First-principles data

1. CuRh₂Y₂ [Immm]: AM05 theoretical bandgap 0.0 eV